Computed values

According to rev-vdW-DF2, Ga<sub>3</sub>AlN<sub>3</sub>Sb (P3m1, #156) has an enthalpy of formation of -0.58 eV atom⁻¹.

At the SevenNet-l3i5 (machine-learned potential) level, PrFe<sub>2</sub>GaBi (I4mm, #107) (remark: doubtful: it relaxed to a cell whose proportions differ from the given one's by over 8%) shows an enthalpy of formation of -0.14 eV atom⁻¹.

According to PBEsol, Sr<sub>2</sub>CdTeO<sub>6</sub> (C2/m, #12) has an enthalpy of formation of -2.04 eV atom⁻¹.

According to PBE, Ba<sub>3</sub>TaTi<sub>2</sub>O<sub>9</sub> (P4/mmm, #123) has an enthalpy of formation of -3.05 eV atom⁻¹.

According to optB86b-vdW, Ge6SSe3Te2 (C2/m) (remark: doubtful: it includes the strain energy of another functional's geometry) has an enthalpy of formation of -0.23 eV atom⁻¹.

According to rev-vdW-DF2, WTiSe2Te2 (P3m1) has an enthalpy of formation of -0.54 eV atom⁻¹.

At the PET-OMat-S (machine-learned potential) level, VTi<sub>3</sub>Si<sub>4</sub> (Pmmm, #47) shows an enthalpy of formation of -0.47 eV atom⁻¹.

According to PBE, BaSnZr<sub>2</sub>O<sub>6</sub> (Pmm2, #25) has an enthalpy of formation of -2.83 eV atom⁻¹.

At the vdW-DF level, TaMoSe<sub>4</sub> (P-3m1, #164) (remark: doubtful: it includes the strain energy of another functional's geometry) shows an enthalpy of formation of -0.59 eV atom⁻¹.

At the PBE+D3(BJ) level, BaSnO<sub>2</sub>Se (P4/mmm, #123) shows an enthalpy of formation of -1.54 eV atom⁻¹.

According to SevenNet-0 (machine-learned potential), Zn<sub>2</sub>GeSe<sub>3</sub> (P3m1, #156) (remark: doubtful: it includes the strain energy of another functional's geometry) has an enthalpy of formation of -0.50 eV atom⁻¹.

At the LAK level, D019 Ti<sub>3</sub>In (P6<sub>3</sub>/mmc, #194) (remark: doubtful: it includes the strain energy of another functional's geometry) shows an enthalpy of formation of -0.11 eV atom⁻¹.

At the TPSS level, Hf3Zr2CN4 (R3m) (remark: doubtful: it includes the strain energy of another functional's geometry) shows an enthalpy of formation of -1.73 eV atom⁻¹.

At the PBEsol level, EuZnSi (Immm, #71) shows an enthalpy of formation of -0.55 eV atom⁻¹.

At the PBEsol level, Sc<sub>5</sub>Ga<sub>2</sub>N<sub>7</sub> (C2/m, #12) shows an enthalpy of formation of -1.50 eV atom⁻¹.

At the PBEsol level, Sr<sub>2</sub>MnVO<sub>6</sub> (P4/mmm, #123) (remark: doubtful: it includes the strain energy of another functional's geometry) shows an enthalpy of formation of -2.64 eV atom⁻¹.

At the PBE level, Ba<sub>2</sub>ZrTiO<sub>6</sub> (Fm-3m, #225) (remark: doubtful: it includes the strain energy of another functional's geometry) shows an enthalpy of formation of -3.18 eV atom⁻¹.

At the WC level, In<sub>8</sub>P<sub>3</sub>As<sub>5</sub> (Pm, #6) (46% unlike-species pairs, Pm ordering) (remark: doubtful: it includes the strain energy of another functional's geometry) shows an enthalpy of formation of -0.19 eV atom⁻¹.

According to rVV10, PbSiAs2 (R3m) has an enthalpy of formation of 0.13 eV atom⁻¹.

According to PBE, InAuSe (Cmme, #67) has an enthalpy of formation of -0.06 eV atom⁻¹.

In the lab, LiNbO3 (R3c) shows a formation enthalpy of -1338 kJ/mol. According to r2SCAN, LiNbO3 (Pm-3m) (remark: doubtful: it includes the strain energy of another functional's geometry) has an enthalpy of formation of -2.51 eV atom⁻¹.

At the PBEsol level, In<sub>2</sub>GaAlO<sub>6</sub> (R3, #146) shows an enthalpy of formation of -2.07 eV atom⁻¹.

According to LDA, CdSnBr<sub>4</sub> (P4/nmm, #129) (remark: doubtful: it includes the strain energy of another functional's geometry) has an enthalpy of formation of -0.72 eV atom⁻¹.

According to PBE+U, Rb3Ni2ZnF9 (P4/mmm) has an enthalpy of formation of -2.69 eV atom⁻¹.